Simulation summary

When the (10-10) surface of hexagonal titanium niobium carbide (TiNb2C) [P63/mmc, hexagonal] (5.3 Å thin film) is calculated with HISS (remark: doubtful: it includes the strain energy of another functional's geometry), the E_surf is 2.74 J/m2.
We ran optB88-vdW on monoclinic copper hafnium sulfide (Cu2HfS3) [P21/m, monoclinic] (remark: doubtful) and found that its CBM effective mass is 1.03 mₑ.
We ran DFT-r2SCAN on a neutral Zr vacancy defect (Vac_Zr) (site 1 of 4) in trigonal Zr8Ga4CN3 [P-3m1, trigonal] (48-atom supercell, referenced to the pure elements) and found that its defect formation enthalpy ΔHf is 5.20 eV.
When P substituting for Te (site 3 of 4) in Cd3Hg3S2Te4 [Pm] (1 in 8) is calculated with DFT-r2SCAN, the unit-cell edge length a is 7.676 Å, the unit-cell edge length b is 4.432 Å, the unit cell dimension c is 10.96 Å, the average bond length at the dopant site (4 nearest neighbors) is 2.497 Å and the relative change in volume per atom is -3.167 %.
When a neutral H interstitial in TaMoCo5Al [Amm2] (32-atom cell) is calculated with DFT-r2SCAN (remark: doubtful: the cells may be in different spin or electronic states, so their differences needn't come from the stated change), the near-Fermi-level density of states (DOS, window half-width ≈ 0.4 eV) is 0.614 states/eV per atom.
We ran DFT-PBEsol on a Pb-for-Li substitution (Pb_Li) (site 2 of 3) in monoclinic trilithium niobate [P2/c, monoclinic] (sublattice concentration 1/12) and found that its total spin moment per cell is 1 μ_B and its maximum spin magnetic moment on a single atom is 0.424 μ_B.
We ran PET-OMat-S (machine-learned potential) on an Ag-for-Hg substitution (Ag_Hg) (next to 1 Cl and 1 P) in monoclinic Hg2PCl2 [C2/m, monoclinic] (sublattice concentration 1/12) and found that its energy of substitution is 0.55 eV.
When a Ni-for-Al substitution (Ni_Al) in NiAs-type aluminum monophosphide [P63/mmc, hexagonal] (sublattice concentration 1/18) is calculated with DFT-r2SCAN, the unit-cell edge length a is 3.583 Å, the unit cell dimension c is 5.670 Å, the average bond length at the dopant site (6 nearest neighbors) is 2.458 Å and the relative change in volume per atom is -1.058 %.
We ran DFT-r2SCAN on the (100) surface of tetragonal yttrium platinum gallium silicide (YPt2GaSi) [P4/nmm, tetragonal] (8.3 Å thin film) and found that its near-Fermi-level density of states (DOS, window half-width ≈ 0.2 eV) is 0.447 states/eV per atom.
When scheelite-type calcium molybdenum oxide (001) [I41/a, tetragonal] (8.5 Å thin film) is calculated with DFT-r2SCAN, the E_vac − E_CBM is 3.99 eV.
We ran MACE-MPA-0 (machine-learned potential) on LaAg2Zn2 [I4/mmm] and found that its volume per atom is 21.3 A^3/atom.
When triclinic yttrium bismuth scandium oxide (YBi2ScO6) [P1, triclinic] is calculated with SevenNet-0 (machine-learned potential), the aggregate shear-wave velocity VS is 2.305 km s⁻¹ and the θD from elastic constants is 308.9 K.
When triclinic ordered AgInSe0.75S1.25 [P1, triclinic] is calculated with DFT-PBEsol, the volume per atom is 25.1 A^3/atom.
We ran PET-MAD-S 1.6 (machine-learned potential) on orthorhombic zinc tantalum fluoride (ZnTaF6) [Immm, orthorhombic] and found that its volume per atom is 16.0 A^3/atom.
When the (0001) surface of rhombohedral palladium selenide (Pd3Se2) [R32, rhombohedral] (7.8 Å thin film) is calculated with DFT-r2SCAN (remark: doubtful: it includes the strain energy of another functional's geometry), the E_surf is 1.03 J/m2.
When a neutral Sc vacancy defect (Vac_Sc) in rhombohedral Sc2SbBi [R-3m, rhombohedral] (28-atom supercell) is calculated with DFT-r2SCAN, the near-Fermi-level density of states (DOS, window half-width ≈ 0.4 eV) is 0.290 states/eV per atom.